compound  space group  system  method  electron work function [eV]
CaIrGaAl(11-20) slab  R3m, No. 160  4.3-Å-thick slab  BEEF-vdW  3.3
Y6GaAs2  -  (10-10) film, about 14 Å thick (on the ordered crystal's own axes), with Lu for the outermost Y  HSE12s  3.0